Simulation summary

reaction HCOOH* → HCO* + OH* on Ru(0001) precovered with 1.9 (MeCp) per nm², cell cross-section 1.59 nm^2 by RPBE//rev-vdW-DF2 (remark: an adsorbed state may be short-lived) => reverse activation barrier from the separately adsorbed products 0.84 eV
*CH3CH2I → *CH2CH2I + *H on CH2CHCHCH2*-precovered Mo(110), 1.8 CH2CHCHCH2* nm⁻², cell cross-section 1.12 nm^2 by rev-vdW-DF2 (remark: this method missed its lab check on clean surfaces' barriers; an adsorbed state may be short-lived; the layer has a lower arrangement that the search missed; the saddle is mainly another motion than the bond's breaking; further bonds break past the saddle) => reverse activation barrier from the separately adsorbed products 0.66 eV
SiF4(ads) → SiF3(ads) + F(ads) over Cl-precovered (3.1 per nm²) Ru/Si-terminated RuSi(110) of the CsCl type, cell cross-section 0.97 nm^2 by RPBE//rev-vdW-DF2 (remark: DFT didn't follow the whole path) => reverse activation barrier from the separately adsorbed products 1.22 eV, transition-state energy referenced to the vapour-phase reactant 1.32 eV
OH(a) → H(a) + O(a) on the (211) face of iridium precovered with oxygen at 9.1 atoms/nm², cell cross-section 1.09 nm^2 by r²SCAN+rVV10//rev-vdW-DF2 (remark: the same calculation in rev-vdW-DF2 missed its lab check on clean surfaces' barriers; the layer rearranges into a lower form than its reference; the layer rearranges into a higher form than its reference, and a lower one may exist; the layer has a lower arrangement that the search missed; the search may have missed a lower arrangement of the layer) => reverse activation barrier from the separately adsorbed products 0.75 eV